DFT results

Calculations on La3CoSn (Pm-3m) (+0.8% biaxial strain in the (111) plane) with SevenNet-l3i5 (machine-learned potential) (remark: without LO-TO splitting) yield a top optical phonon of 150 cm-1.